Simulation summary

According to PBE, Sr4Zr3SnO12 (space group P4/m) has an ω_max(Γ) of the simulation cell of 771.4 cm-1.

At the r2SCAN level, Br substituting for O (site 2 of 3) in NaLaZr2O6 (space group Imm2) (1 in 18) shows a theoretical largest energy gap near the Fermi level of 3.969 eV and a theoretical HOMO-LUMO gap of 0.000 eV.